Simulation summary

At the SevenNet-l3i5+D3(BJ) (machine-learned potential) level, ordered Ba<sub>0.5</sub>Sr<sub>0.5</sub>TiO<sub>3</sub> (Fm-3m, No. 225) (remark: doubtful: the cell and its end members may not have kept one structure) shows an alloy formation enthalpy from the I4/mcm parent compounds SrTiO<sub>3</sub> and BaTiO<sub>3</sub> of 7.623 meV/atom.